First-principles data

1. α-cristobalite SiO2 (101) with silanol number αOH = 4.9 nm⁻² (single silanols), O atom (in a molecule with no bond to the surface; bonded to H and Si; accepting 2 H bonds from O, donating an H bond to O) of intact adsorbed SiMe3(OH), coverage 0.61 per nm²: HSE06 ΔSCF on r2SCAN+rVV10 geometries (remark: not checked against measurements) core-level O 1s binding-energy shift (relative to O bonded to H and Si in gaseous SiMe3(OH)) -0.07 eV